Computed values

With RPBE//rev-vdW-DF2, we obtain for the reaction NH3* → NH2* + H* on Ru(0001) precovered with 1.3 dmpd per nm² (1.59 nm² cell, dmpd: 2,4-dimethylpentadienyl) (remark: the clean surface's cell may differ in width) an energy of the transition state less that on the clean surface, both relative to the gas of 0.16 eV.

With optB88-vdW//rev-vdW-DF2, we obtain for the reaction MoH2Cp2* → MoHCp2* + H* on Mo(110) precovered with 4.6 H per nm² (1.75 nm² cell) (remark: the same calculation in rev-vdW-DF2 missed its lab check on clean surfaces' barriers; the clean surface's value is doubtful) an energy of the transition state less that on the clean surface, both relative to the gas of 0.02 eV.

With r2SCAN+rVV10//rev-vdW-DF2, we obtain for the elementary step O2* → 2O* on Rh(111) in the presence of 1.3 acac* per nm² (1.57 nm² cell, acac: acetylacetonate) (remark: the same calculation in rev-vdW-DF2 missed its lab check on clean surfaces' barriers; the slab's lower magnetic state isn't used; the clean surface's value is doubtful; the clean surface's cell may differ in width) an energy of the transition state less that on the clean surface, both relative to the gas of -0.11 eV.